DFT results

Within r²SCAN, tetragonal Hf$_2$CoAl$_8$ in P4/mmm is found to have a V/N of 16.1 Å³ per atom.